* amorphous InGaZnO₄ quenched at 3 K/ps, O atom (bonded to 3 In and 1 Zn at 1.91 to 2.23 Å), melt-quench model no. 8, without defects: HSE06 on r2SCAN geometries (remark: such values missed their lab check; a learned potential made the glass) ¹⁷O NMR quadrupolar coupling parameter C_Q 1.27 MHz
* amorphous indium-zinc oxide (1:1 In:Zn), O atom (bonded to 1 In and 3 Zn; 3.22 Å from the defect) at interstitial H (charge -1; as H on metal; nearest metals Zn at 1.7 Å, Zn at 1.8 Å, In at 2.8 Å, Zn at 2.9 Å and Zn at 3.1 Å): LAK on r2SCAN geometries (remark: such values missed their lab check; a learned potential made the glass; usually not the lowest form at this charge) ¹⁷O NMR quadrupolar coupling parameter C_Q -2.66 MHz
* amorphous In-Ga-Zn oxide (In:Ga:Zn = 4:2:3), O atom (bonded to 1 In, 1 Ga and 1 Zn at 1.85 to 2.14 Å), defect-free, quenched sample 3: LAK on r2SCAN geometries (remark: such values missed their lab check; a learned potential made the glass) ¹⁷O NMR quadrupolar coupling parameter C_Q 4.14 MHz